We ran PBEsol on AgNiP in F-43m and found that its C44 is 21.58 GPa, its isotropically averaged Drude plasma energy is 6.574 eV, its direction-averaged ρλ is 7.000 10⁻¹⁶ Ω m², its Poisson's ratio (Voigt–Reuss–Hill average) is 0.407, its isotropic aggregate V_P is 4.882 km s⁻¹ and its shear sound speed (polycrystalline) is 1.937 km s⁻¹. We ran PET-MAD-S 1.6+D3(BJ) (machine-learned potential) on Ba2Ag2SeTeBr2 in P4mm and found that its C44 is 20.35 GPa, its Poisson's ratio (Voigt–Reuss–Hill average) is 0.303, its isotropic aggregate V_P is 2.998 km s⁻¹, its shear sound speed (polycrystalline) is 1.593 km s⁻¹ and its Debye characteristic temperature from elastic data is 172.4 K. When CsRhSe2 in P-3m1 is calculated with PET-OMat-S (machine-learned potential), the C44 is 22.22 GPa, the Poisson's ratio (Voigt–Reuss–Hill average) is 0.277, the isotropic aggregate V_P is 3.703 km s⁻¹, the shear sound speed (polycrystalline) is 2.058 km s⁻¹ and the Debye characteristic temperature from elastic data is 229.3 K. When Ba2Sr2Zn4Si3Ge in I4mm is calculated with PET-OMAD-S (machine-learned potential), the C44 is 25.35 GPa, the Poisson's ratio (Voigt–Reuss–Hill average) is 0.236, the isotropic aggregate V_P is 3.774 km s⁻¹, the shear sound speed (polycrystalline) is 2.219 km s⁻¹ and the Debye characteristic temperature from elastic data is 255.1 K. When RhCu in Pm-3m is calculated with HSE06, the C44 is 145.5 GPa, the highest spin moment of any atom is 1.140 μ_B and the Poisson's ratio (Voigt–Reuss–Hill average) is 0.344. We ran PET-MAD-S 1.6 (machine-learned potential) on MgZnInSn in P3m1 and found that its C44 is 7.65 GPa, its Poisson's ratio (Voigt–Reuss–Hill average) is 0.370, its isotropic aggregate V_P is 3.250 km s⁻¹, its shear sound speed (polycrystalline) is 1.476 km s⁻¹ and its Debye characteristic temperature from elastic data is 172.2 K. When Cd2HgZnSe4 in P-4m2 is calculated with Stillinger-Weber (force field), the C44 is 29.45 GPa, the Poisson's ratio (Voigt–Reuss–Hill average) is 0.294, the isotropic aggregate V_P is 3.806 km s⁻¹, the shear sound speed (polycrystalline) is 2.057 km s⁻¹ and the Debye characteristic temperature from elastic data is 229.3 K. When NbSiP in P4/nmm is calculated with PET-MAD-S 1.6 (machine-learned potential), the C44 is 50.70 GPa, the Poisson's ratio (Voigt–Reuss–Hill average) is 0.268, the isotropic aggregate V_P is 6.929 km s⁻¹, the shear sound speed (polycrystalline) is 3.899 km s⁻¹ and the Debye characteristic temperature from elastic data is 521.3 K. We ran HSE06 on Mn2P in P4/nmm (remark: not the ground state; doubtful) and found that its C44 is 44.92 GPa and its Poisson's ratio (Voigt–Reuss–Hill average) is 0.220. When TaCu2Zn3 in P4/mmm is calculated with PET-OMat-S (machine-learned potential), the C44 is 97.02 GPa, the Poisson's ratio (Voigt–Reuss–Hill average) is 0.320, the isotropic aggregate V_P is 4.401 km s⁻¹, the shear sound speed (polycrystalline) is 2.266 km s⁻¹ and the Debye characteristic temperature from elastic data is 313.3 K. When CdGa4Sb4Te in R3m is calculated with PBEsol, the C44 is 22.87 GPa, the Poisson's ratio (Voigt–Reuss–Hill average) is 0.272, the isotropic aggregate V_P is 3.849 km s⁻¹, the shear sound speed (polycrystalline) is 2.155 km s⁻¹ and the Debye characteristic temperature from elastic data is 230.8 K. We ran MACE-MPA-0 (machine-learned potential) on Pt4Cu in I4/m and found that its C44 is 83.98 GPa, its Poisson's ratio (Voigt–Reuss–Hill average) is 0.372, its isotropic aggregate V_P is 4.079 km s⁻¹, its shear sound speed (polycrystalline) is 1.841 km s⁻¹ and its Debye characteristic temperature from elastic data is 250.9 K. When Fe6SbSi in P4/mmm is calculated with PET-OMat-S (machine-learned potential), the C44 is 118.6 GPa, the Poisson's ratio (Voigt–Reuss–Hill average) is 0.315, the isotropic aggregate V_P is 5.765 km s⁻¹, the shear sound speed (polycrystalline) is 2.995 km s⁻¹ and the Debye characteristic temperature from elastic data is 434.9 K. We ran PET-MAD-S 1.6 (machine-learned potential) on Pb3Si4Ge7 in R3m and found that its C44 is 26.27 GPa, its Poisson's ratio (Voigt–Reuss–Hill average) is 0.281, its isotropic aggregate V_P is 4.116 km s⁻¹, its shear sound speed (polycrystalline) is 2.272 km s⁻¹ and its Debye characteristic temperature from elastic data is 255.5 K. When BaCuAlSi2 in I-4m2 is calculated with SevenNet-l3i5 (machine-learned potential), the C44 is 35.65 GPa, the Poisson's ratio (Voigt–Reuss–Hill average) is 0.335, the isotropic aggregate V_P is 4.841 km s⁻¹, the shear sound speed (polycrystalline) is 2.413 km s⁻¹ and the Debye characteristic temperature from elastic data is 295.6 K. When CaBi2ZrO6 in R3 is calculated with MACE-MPA-0 (machine-learned potential), the C44 is 29.21 GPa, the Poisson's ratio (Voigt–Reuss–Hill average) is 0.322, the isotropic aggregate V_P is 4.058 km s⁻¹, the shear sound speed (polycrystalline) is 2.081 km s⁻¹ and the Debye characteristic temperature from elastic data is 277.0 K. We ran PBEsol on NbRhGe in F-43m and found that its C44 is 91.89 GPa, its Poisson's ratio (Voigt–Reuss–Hill average) is 0.328, its isotropic aggregate V_P is 5.808 km s⁻¹, its shear sound speed (polycrystalline) is 2.941 km s⁻¹ and its Debye characteristic temperature from elastic data is 380.3 K. We ran PET-OMat-S (machine-learned potential) on CaPd3Ge in P4mm and found that its C44 is 31.49 GPa, its Poisson's ratio (Voigt–Reuss–Hill average) is 0.344, its isotropic aggregate V_P is 4.256 km s⁻¹, its shear sound speed (polycrystalline) is 2.078 km s⁻¹ and its Debye characteristic temperature from elastic data is 259.9 K. When BeZnSi2Bi4 in I-4 is calculated with PBEsol, the C44 is 32.35 GPa, the Poisson's ratio (Voigt–Reuss–Hill average) is 0.279, the isotropic aggregate V_P is 3.410 km s⁻¹, the shear sound speed (polycrystalline) is 1.889 km s⁻¹ and the Debye characteristic temperature from elastic data is 205.3 K. When Ti2WCu in P4/mmm is calculated with EAM (force field) (remark: doubtful: it relaxed to a cell whose proportions differ from the given one's by over 8%), the C44 is 93.42 GPa, the Poisson's ratio (Voigt–Reuss–Hill average) is 0.319, the isotropic aggregate V_P is 5.238 km s⁻¹, the shear sound speed (polycrystalline) is 2.703 km s⁻¹ and the Debye characteristic temperature from elastic data is 358.7 K. When RbCaSbI6 in P312 is calculated with MACE-MPA-0 (machine-learned potential), the C44 is 3.30 GPa, the Poisson's ratio (Voigt–Reuss–Hill average) is 0.312, the isotropic aggregate V_P is 1.902 km s⁻¹, the shear sound speed (polycrystalline) is 0.994 km s⁻¹ and the Debye characteristic temperature from elastic data is 89.18 K. We ran PET-OMat-S (machine-learned potential) on YRu2GeP in I4mm and found that its C44 is 69.76 GPa, its Poisson's ratio (Voigt–Reuss–Hill average) is 0.278, its isotropic aggregate V_P is 5.676 km s⁻¹, its shear sound speed (polycrystalline) is 3.146 km s⁻¹ and its Debye characteristic temperature from elastic data is 407.2 K. When CaSrGe in F-43m is calculated with PBEsol, the C44 is 14.39 GPa, the Poisson's ratio (Voigt–Reuss–Hill average) is 0.255, the isotropic aggregate V_P is 4.202 km s⁻¹, the shear sound speed (polycrystalline) is 2.411 km s⁻¹ and the Debye characteristic temperature from elastic data is 248.4 K. When Ga6AlP3Sb4 in R3m is calculated with PBEsol, the C44 is 31.35 GPa, the Poisson's ratio (Voigt–Reuss–Hill average) is 0.260, the hardness (Vickers, empirical estimate) is 5.272 GPa, the isotropic aggregate V_P is 4.695 km s⁻¹, the shear sound speed (polycrystalline) is 2.674 km s⁻¹ and the Debye characteristic temperature from elastic data is 303.0 K. When PtPdCuSn in I-4m2 is calculated with MACE-MPA-0 (machine-learned potential), the C44 is 54.13 GPa, the Poisson's ratio (Voigt–Reuss–Hill average) is 0.376, the isotropic aggregate V_P is 3.921 km s⁻¹, the shear sound speed (polycrystalline) is 1.747 km s⁻¹ and the Debye characteristic temperature from elastic data is 234.1 K. When CaNi3In2 in P6/mmm is calculated with PET-OMat-S (machine-learned potential), the C44 is 48.63 GPa, the Poisson's ratio (Voigt–Reuss–Hill average) is 0.277, the isotropic aggregate V_P is 4.684 km s⁻¹, the shear sound speed (polycrystalline) is 2.601 km s⁻¹ and the Debye characteristic temperature from elastic data is 329.2 K. When Mg3Au2Ag3 in P-62m is calculated with SevenNet-0 (machine-learned potential), the C44 is 20.27 GPa, the Poisson's ratio (Voigt–Reuss–Hill average) is 0.369, the isotropic aggregate V_P is 3.295 km s⁻¹, the shear sound speed (polycrystalline) is 1.501 km s⁻¹ and the Debye characteristic temperature from elastic data is 188.7 K. When Al6N2P3As in P3m1 is calculated with PET-MAD-S 1.6 (machine-learned potential), the C44 is 50.41 GPa, the Poisson's ratio (Voigt–Reuss–Hill average) is 0.273, the hardness (Vickers, empirical estimate) is 7.862 GPa, the isotropic aggregate V_P is 7.604 km s⁻¹, the shear sound speed (polycrystalline) is 4.252 km s⁻¹ and the Debye characteristic temperature from elastic data is 546.0 K. When MgSr2Al7 in P-4m2 is calculated with PBEsol, the C44 is 41.60 GPa, the Poisson's ratio (Voigt–Reuss–Hill average) is 0.213, the isotropic aggregate V_P is 6.058 km s⁻¹, the shear sound speed (polycrystalline) is 3.660 km s⁻¹ and the Debye characteristic temperature from elastic data is 427.7 K. When Sc2RuPd in P4/mmm is calculated with SevenNet-0 (machine-learned potential), the C44 is 16.71 GPa, the Poisson's ratio (Voigt–Reuss–Hill average) is 0.436, the isotropic aggregate V_P is 4.812 km s⁻¹, the shear sound speed (polycrystalline) is 1.621 km s⁻¹ and the Debye characteristic temperature from elastic data is 212.1 K. We ran MACE-MPA-0 (machine-learned potential) on Mg3SnTe4 in R-3m and found that its C44 is 27.87 GPa, its Poisson's ratio (Voigt–Reuss–Hill average) is 0.253, its isotropic aggregate V_P is 3.752 km s⁻¹, its shear sound speed (polycrystalline) is 2.158 km s⁻¹ and its Debye characteristic temperature from elastic data is 234.1 K. When LiNaCl2 in I-42d is calculated with SevenNet-l3i5+D3(BJ) (machine-learned potential), the C44 is 9.81 GPa, the Poisson's ratio (Voigt–Reuss–Hill average) is 0.402, the isotropic aggregate V_P is 4.038 km s⁻¹, the shear sound speed (polycrystalline) is 1.637 km s⁻¹ and the Debye characteristic temperature from elastic data is 191.8 K.